Calculated properties

Q: What does CCSD(T)//ωB97X-D3(BJ) give for the gas-phase ion-pair formation e⁻ + AlMe2(OAc) → AlMe2⁺ + OAc⁻ + e⁻ (remark: not checked against measurements)?
A: The thermochemical threshold at 0 K is 9.03 eV.

Q: What does RPBE//rev-vdW-DF2 give for the reaction Ti(CH3CH(CH3)O)(CH3C(CH3)O)* → Ti(CH3CH(CH3)O)* + CH3C(CH3)O* on Al-terminated γ-TiAl(110) (remark: this method puts whole depositions too far uphill; may include the slab's own magnetism)?
A: The ΔE_rxn (species adsorbed separately) is 0.86 eV.

Task: estimate the scalar-relativistic r2SCAN result for an isolated neutral Y–Sn atom pair (lowest electronic state found, unrestricted calculation).
Answer: ⟨S²⟩ value at R = 1.3 Å 0.75, ⟨S²⟩ value at R = 1.4 Å 0.76, ⟨S²⟩ value at R = 1.5 Å 0.76, ⟨S²⟩ value at R = 1.6 Å 0.76, ⟨S²⟩ value at R = 1.8 Å 0.76 and ⟨S²⟩ value at R = 2 Å 0.77

Task: estimate the rev-vdW-DF2 result for CH3C(CH3)O adsorbed on W(110) (remark: this method missed its lab check).
Answer: ΔE_ads (negative for stable adsorption) -1.96 eV and E_f [CH₄(g)/H₂O(g)/H₂(g) reference] 0.91 eV

Task: estimate the DFT (r2SCAN) result for a Zn atom (neighbours O at 1.93, 1.95, 1.95 and 2.29 Å; H at 1.75 Å; nearest metal Ga at 2.88 Å; 1.75 Å from the defect) at interstitial H (charge 0; as H on metal; nearest metals Zn at 1.8 Å, Ga at 2.2 Å, In at 2.5 Å, Ga at 3.2 Å and Ga at 3.4 Å) in amorphous oxide with a metal composition of In:Ga:Zn = 2:3:1 (remark: a learned potential made the glass; the structure isn't a minimum in HSE06; this form is never the stable one in HSE06).
Answer: N_s↑ − N_s↓ in the atom's PAW sphere -0.008 electrons, p-orbital spin population in the atom's PAW sphere 0.002 electrons and d spin density integrated over the atom's PAW sphere 0.048 electrons

Q: What does DFT (PBEsol) give for the (325̄2) twin boundary in WC-type TaN (remark: not checked against measurements)?
A: The σ_GB (grain boundary energy) is 2.824 J/m².

Task: estimate the r2SCAN+rVV10 result for NH3 adsorbed on bare α-MoO3(010) (coverage 0.77 per nm², intact).
Answer: E_def,surf 0.05 eV, E_def(adsorbate) 0.00 eV, adsorbate-surface interaction energy relative to the deformed fragments -0.43 eV, adsorption energy contribution from nonlocal vdW correlation -0.13 eV, zero-point vibrational energy difference upon adsorption 0.07 eV and highest harmonic wavenumber of the adsorbate 3582 1/cm

Task: estimate the LAK on r2SCAN geometries result for an O atom (bonded to 1 In, 1 Ga and 1 Zn; 2.56 Å from the defect) at an O vacancy holding two H (charge 0; as two H on metals; the missing O was bonded to 1 In, 1 Ga and 2 Zn; nearest metals Zn at 1.7 Å, Ga at 1.9 Å, Zn at 2.3 Å, In at 2.4 Å and Zn at 3.5 Å) in amorphous oxide with a metal composition of In:Ga:Zn = 1:3:2 (remark: such values missed their lab check; a learned potential made the glass).
Answer: ¹⁷O C_Q 5.03 MHz

Q: What does ωB97M-V/SMD//B3LYP-D4 give for the aqueous cleavage of the In-N bond of [In(OH)3-NH2]⁻ (a cluster model of InN in an alkali) by F⁻ (microsolvated by 3 extra waters, 1 mol/L etchant, metal binds the entering ligand first) (remark: this method missed its lab check; continuum solvation is poor at so high a charge; includes the metal's uptake of water; the metal may hold too few waters)?
A: The reactant-complex free energy at 25 °C, referenced to the free reactants is -17.1 kJ mol⁻¹, the ΔG of TS1 for In-F bond formation at 25 °C with respect to the separate reactants is -1.6 kJ mol⁻¹, the ΔG of the intermediate vs. separated reactants (bond intact, new ligand other than H2O on the metal, 25 °C) is -23.3 kJ mol⁻¹, the Gibbs free energy change ΔG on going from the separated reactants to the second TS (In–N scission) at 25 °C is 3.4 kJ mol⁻¹ and the Gibbs free energy change from the separated reactants to the product complex at 25 °C is -9.9 kJ mol⁻¹.

Task: estimate the B3LYP-D4/C-PCM result for the second transition state in the aqueous cleavage of the Si-F bond of Si(OSiH3)3-F (a cluster model of fluorinated SiO2) by HO2⁻ (keeping its O-O bond) (3 further explicit waters, etchant at 1 mol/L, associative path; at this point: Si-F breaks).
Answer: Si–F distance to the leaving group 2.317 Å and magnitude of the imaginary frequency ν‡ 106 1/cm

Task: estimate the DFT (r2SCAN) result for an O atom (of a hydroxyl; neighbours In at 2.19 Å (which has 5 O), In at 2.30 Å (6 O); H at 0.970 Å; 0.97 Å from the defect) at interstitial H (charge -1; as a hydroxyl; nearest metals In at 2.5 Å, In at 2.7 Å, Ga at 2.9 Å, In at 3.0 Å and Ga at 3.0 Å) in reduced-density amorphous InGaZnO₄ (ρ = 5.53 g cm⁻³) (remark: not checked against measurements; a learned potential made the glass; it may ionize in a larger cell; metals trap two of the electrons, and in HSE06 such forms are almost never as stable as charge +1; without the cell's charged background, about 0.2 eV higher per unit of positive charge; with the core hole its sign may differ).
Answer: initial-state O 1s core-level binding energy shift relative to the O average in the defect-free film -0.03 eV and ΔE_B(O 1s, initial state) with respect to the same site in the defect-free cell 0.55 eV

Task: estimate the rev-vdW-DF2 with spin-orbit coupling result for a nanosheet of WSe₂ with 5 layers arranged as AbA BcB AbA CaC AcA (anion positions in capital letters, lowest atomic plane first) (remark: not checked against measurements).
Answer: conduction band minimum at 0.56 of the way along Γ–K relative to the top vacuum level -4.075 eV, layer 1 contribution to the CBM (layers counted from the bottom) 5 %, layer 2 contribution to the CBM (layers counted from the bottom) 12 %, layer 3 contribution to the CBM (layers counted from the bottom) 30 %, layer 4 contribution to the CBM (layers counted from the bottom) 42 % and layer 5 contribution to the CBM (layers counted from the bottom) 10 %